Computed values

formula & space group & system & functional & remark & result \\
\hline
Ni & Fm$\bar{3}$m & Va$_\text{Ni}$-mediated Co$_\text{Ni}$ diffusion, path: the lowest for long-range travel & RPBE & a rival form or path lies close; this method missed its lab check & lowest principal value of the elastic dipole difference, saddle point minus orientation-averaged ground state (positive = expansive) -0.3 eV; intermediate principal value of the saddle-point elastic dipole tensor relative to the orientation-averaged ground state (positive = expansive) -0.3 eV; maximum eigenvalue of the elastic dipole difference P$_{saddle}$ − ⟨P$_{gs}$⟩, with ⟨ ⟩ the average over orientations (positive = expansive) 7.3 eV \\
IrSi & Pnma & iron impurity atoms dissolved, Δμ$_i$ ≤ 0 and vacancy E$_f$ ≥ 0 as the only bounds on the rich limits, no limits from other compounds & PBEsol on r2SCAN geometries & the same calculation in r2SCAN missed its lab check; this route is in doubt & activation energy for Ir-vacancy-mediated diffusion at equilibrium under Ir-rich conditions, referenced to the most stable site 4.65 eV; Si-rich equilibrium activation enthalpy of diffusion via V_Ir, with its most stable site as the zero of energy 3.19 eV \\
α-cristobalite SiO2(101) with 4.9 single silanols per nm² & - & etch step (*O)3Si(CH3) + HCl(g) → (*O)3SiCl + CH4(g) (HCl replacing CH3), 1.63 nm² cell & transition-state theory on HSE06-D3(BJ)//r2SCAN+rVV10 & r2SCAN+rVV10 missed its lab check on barriers & log10 k (k in s⁻¹, reaction from the adsorbed state, 25 °C) -23.7; log10 k (k in s⁻¹, reaction from the adsorbed state, 250 °C) -8.2; log10 k (k in s⁻¹, reaction from the adsorbed state, 600 °C) 0.1 \\
reaction Ru(EtCp)2* → Ru(cyclo[C(CHCH3)CHCHCHCH])(EtCp)* + H* on Al-terminated RuAl(100) precovered with 1.9 CH3CH(CH2)CH3 per nm² & - & supercell area of 1.61 nm² & rev-vdW-DF2 & this method missed its lab check on clean surfaces' barriers; any barrier to entering the layer is left out & transition-state level on the energy profile, with the gas-phase reactant as zero 0.09 eV \\
beta-Ga$_2$O$_3$ & - & strontium replacing gallium, charge 0, spin 1/2, on the Ga site with 6 O at a mean 2.00 Å, about C1 symmetry, nucleus: Ga with 6 O at 1.93 to 2.09 Å, 2.09 Å from the atom with the most spin & r2SCAN on HSE06 geometries & a lower, rearranged state exists; the isotropic part lacks core polarization; in a test radical the isotropic part was over 25% off the all-electron value & ⁶⁹Ga isotropic hyperfine coupling -32.9 MHz; axial hyperfine coupling constant b of ⁶⁹Ga (with A∥ = a + 2b) 0.41 MHz \\
reaction Rh(EtCp)(chd)* → Rh(chd)* + (EtCp)* on Rh(211) precovered with 7.9 NH per nm² & - & 1.78 nm² cell, chd: 1,3-cyclohexadiene & RPBE//rev-vdW-DF2 & only an estimate, as no saddle converged & transition-state level on the energy profile, with the gas-phase reactant as zero 3.40 eV \\
In2O3 (Ia-3) with Se on 3.12% of the In sites (9.5×10²⁰ cm⁻³) & - & periodic array of neutral dopants, site beside 6 O, at the undoped r2SCAN lattice, site symmetry 1, no spin-orbit coupling & TASK on r2SCAN geometries & not checked against measurements; another form is close in energy, and other methods may prefer it; one dopant per cell can't show mixed charge states & number of conduction electrons per impurity atom 1 \\
CdF$_2$(111) & - & reaction Cd* + F* + Sn(acac)2(g) → Cd(acac)* + SnF(acac)(g) at a top Cd atom (originally bonded to 7 F), 1.50 nm² supercell & HSE06-D3(BJ)//r2SCAN+rVV10 & not checked against measurements & reaction energy of the ligand uptake step -0.32 eV \\
a 3-atom Nb cluster on hydroxylated α-Al2O3(0001), with 15.3 bridging OH per nm² & - & lowest form found, unreacted with the surface & rev-vdW-DF2 & the same calculation in r2SCAN+rVV10 missed its lab check; may include a change of the surface itself; rests on an intact structure that is metastable against reacting with the surface & −E$_{form}$ per atom of the adsorbed cluster, relative to isolated adatoms (positive = stable) 2.46 eV; energy cost of splitting off one atom as an isolated adatom 3.42 eV; excess energy per atom relative to the bulk metal 3.41 eV \\
CoSi & P2$_1$3 & freestanding 1.1 nm thick membrane with (100) surface orientation, made, 20 atomic planes, top and bottom Co/Si-terminated and truncated 0.87 Å above the next Co/Si plane, ordered Cl adatoms on the top face at a coverage of 5.2 nm⁻², 300 K, in-plane transport along the less conducting <100> axis & RPBE on rescaled r2SCAN geometries & not checked against measurements; functionals differ widely on its moments & ballistic conductance per unit width for a Fermi level shift of -0.2 eV 3.51 G₀/nm; ballistic conductance per unit width for a Fermi level shift of -0.1 eV 3.34 G₀/nm; ballistic conductance per unit width for a Fermi level shift of +0.1 eV 3.15 G₀/nm; ballistic conductance per unit width for a Fermi level shift of +0.2 eV 2.47 G₀/nm \\
atomic nitrogen incorporated interstitially just below the Si-terminated (10$\bar{1}$2) facet of NbSi$_2$ & - & nitrogen overlayer of 9.8 atoms/nm² (10 per cell), most loosely bound atom at its most stable interstitial site within a depth of 2.15 Å, others left adsorbed & RPBE on rescaled rev-vdW-DF2 geometries & the same calculation in rev-vdW-DF2 missed its lab check on pure metals; the layer reconstructs the surface, and other reconstructions may be lower & energy relative to the adsorbed state N* -0.14 eV \\
In vacancy near the Al$_2$O$_3$/cation-terminated In$_{0.5}$Ga$_{0.5}$As(001) interface & - & 3.3 Å into the In0.5Ga0.5As from interface 2, the lower cation-terminated (001) face of In0.5Ga0.5As against Al2O3, at a site bonded to 4 As, Fermi level at the VBM of In0.5Ga0.5As, against tetragonal In & HISS & one site in one model; the defect moves or rebonds away from this site; a hybrid's energy for a metal is a doubtful reference; not checked against measurements & formation energy of the defect with charge q = +2 2.72 eV; formation energy of the defect with charge q = +1 2.39 eV \\
MoOBr on the Si-terminated (110) surface of Mo$_5$Si$_3$ & - & - & rev-vdW-DF2 & - & d$_{min}$(Mo–Si), adsorbate Mo to surface Si 2.34 Å; shortest molybdenum-molybdenum bond from adsorbate to surface 2.85 Å; d$_{min}$(Br–Mo), adsorbate Br to surface Mo 2.65 Å; d$_{min}$(O–Mo), adsorbate O to surface Mo 2.03 Å; Mo–Br bond length in the adsorbate 2.72 Å; Mo–O bond length in the adsorbate 2.16 Å \\
amorphous In-Zn oxide (In:Zn = 1:3) & - & O atom (bonded to 1 In and 2 Zn; to 1 In and 3 Zn without the defect; 3.05 Å from the defect) at an O vacancy (charge 0; the missing O was bonded to 1 In and 3 Zn; nearest metals Zn at 1.5 Å, Zn at 1.5 Å, In at 2.1 Å, Zn at 2.5 Å and Zn at 3.0 Å) & LAK on r2SCAN geometries & such values missed their lab check; a learned potential made the glass; it may ionize in a larger cell & oxygen-17 quadrupolar coupling C_Q 3.27 MHz \\
amorphous In-Ga-Zn-O (In:Ga:Zn = 1:3:6) & - & O atom (bonded to 2 Ga and 1 Zn; 2.63 Å from the defect) at an O vacancy (charge 0; the missing O was bonded to 2 Ga and 1 Zn; nearest metals Ga at 1.5 Å, Ga at 1.6 Å, Zn at 2.4 Å, Ga at 3.3 Å and Zn at 3.5 Å) & HSE06 on r2SCAN geometries & such values missed their lab check; a learned potential made the glass & oxygen-17 quadrupolar coupling C_Q 5.58 MHz \\
amorphous In-Ga-Zn-O (In:Ga:Zn = 3:1:1) & - & O atom (neighbours Zn at 2.07 Å (which has 4 O), In at 2.10 Å (5 O), In at 2.27 Å (4 O), In at 2.29 Å (6 O); 1.7 Å from the defect) at an O vacancy (charge +2; the missing O was bonded to 2 In and 2 Zn; nearest metals In at 2.0 Å, In at 2.2 Å, Zn at 2.6 Å, Zn at 2.9 Å and Zn at 3.1 Å) & r2SCAN with half a core hole & such values missed their lab check; a learned potential made the glass; includes a lasting rearrangement of the glass & E$_{onset}$(with defect) − E$_{onset}$(without defect) for the same atom's O K-edge absorption -0.62 eV; centre-of-gravity shift of the O K-edge absorption spectrum with respect to the same atom in the defect-free cell -0.32 eV \\
non-crystalline In-Ga oxide of metal composition In:Ga = 1:1 & - & In atom (bonded to 6 O; 3.60 Å from the defect) at an O vacancy (charge +2; the missing O was bonded to 2 In and 1 Ga; nearest metals In at 2.3 Å, In at 2.4 Å, Ga at 3.3 Å, In at 3.4 Å and In at 3.6 Å) & HSE06 on r2SCAN geometries & such values missed their lab check, which had only other elements; a learned potential made the glass & quadrupole coupling constant C_Q of ¹¹⁵In 184 MHz \\
amorphous GeSe$_2$ network & - & reaction Ge-Se + H2O → Ge-OH + H-Se of one molecule with one Ge-Se bond, for one 2.34 Å Ge–Se bond chosen for its low-energy transition state, attacked Ge coordinated by 4 Se, leaving Se by 2 Ge, Ge–Se–Ge angle 103° & transition-state theory on r2SCAN+rVV10 & not checked against measurements; a learned potential made the glass; the highest of 2 saddles; rough, as the saddle's unstable mode wasn't resolved; no tunnelling or back reaction & pre-exponential factor including the ZPE term at 900 °C (log10 of the value in s⁻¹) 11.7 \\
NH3 adsorbed on Mo(110) precovered with 1.1 PhMe per nm² & - & supercell area of 1.75 nm² & RPBE//rev-vdW-DF2 & the same calculation in rev-vdW-DF2 missed its lab check on clean surfaces; the clean surface's cell may differ in width & ΔE$_{ads}$ relative to the clean surface (positive = weaker adsorption) 0.21 eV \\
fluorinated wurtzite ZnO(10$\bar{1}$0) (F coverage 11.9 nm⁻²) & - & N atom (bonded to 2 C and Si) of intact adsorbed SiMe2(NMe2)2, θ = 0.75 nm⁻² & PBEsol ΔSCF on r2SCAN+rVV10 geometries & not checked against measurements; the surface is metastable, as it has a lower form; a bond of the surface opens & N 1s core-level binding energy minus that of N bonded to 2 C and one Si in SiMe2(NMe2)2(g) 1.40 eV \\
Cu & Fm$\bar{3}$m & freestanding 1.14 nm thick membrane with (110) surface orientation, made, 9-atomic-layer slab, ordered N adsorption on the top side at 5.5 × 10¹⁴ atoms/cm², conduction along [1$\bar{1}$0] at 300 K, site-projected within atomic spheres & DFT (r2SCAN) & the adsorbed layer is unstable against desorbing as molecules & proportion of the total ballistic conductance G$_{bal}$ in the nitrogen adlayer 6.1 %; ballistic conductance projected onto layer 1 from the top, normalized to the total 10.6 %; ballistic conductance projected onto layer 2 from the top, normalized to the total 11.4 %; ballistic conductance projected onto layer 3 from the top, normalized to the total 9.2 %; ballistic conductance projected onto layer 4 from the top, normalized to the total 11.5 %; ballistic conductance projected onto layer 5 from the top, normalized to the total 10.6 % \\
Ga dangling bond with N_3 back-bonding and an added O, near the Al$_2$SiO$_5$-on-GaN(0001) interface & - & 0.8 Å deep in GaN, interface 1, Ga-face (0001) GaN/Al$_2$SiO$_5$ & HISS & one site in one model; a lower structure may be missing; the passivant also bonds to other atoms; includes a wider rearrangement of the stack; the same calculation in HSE06 missed its lab check & thermodynamic charge transition level ε(+1/0) referenced to the GaN valence band maximum 0.52 eV; thermodynamic charge transition level ε(0/-1) referenced to the GaN valence band maximum 1.11 eV \\
OsAl & Pm-3m & free-standing 0.57 nm diameter [110] nanowire, 8 atoms per repeat, as Al4Os4, 300 K, current along the wire & DFT (r2SCAN) & not checked against measurements; partly reconstructed from the ideal cut; gapped, so only thermal carriers conduct and the value is very unsure & conductance in the ballistic limit 0.407 G₀; Sharvin conductance per unit cross section G$_{Sh}$/A 0.124 ×10¹⁵ S/m²; conductance per unit cross section relative to bulk in the ballistic limit 0.0913; σ/σ$_{bulk}$ (same constant τ) 0.0362 \\
reaction Si$_3$H$_8$* → SiH$_3$SiH$_2$SiH$_2$* + H* on Ni/Si-terminated NiSi(111) precovered with 1.9 (EtCp) per nm² & - & supercell area of 1.54 nm² & RPBE//rev-vdW-DF2 & a lower path, on which other bonds change too, may exist; the clean surface's value is doubtful; the clean surface's cell may differ in width & difference in gas-referenced transition-state energy between the covered and clean surfaces (covered − clean) 1.09 eV \\